Computed values

Compound, Space group, System, Theory, Specific surface energy [J/m2]
witherite (BaCO3), Pnma, (101) surface, DFT-r2SCAN, 0.44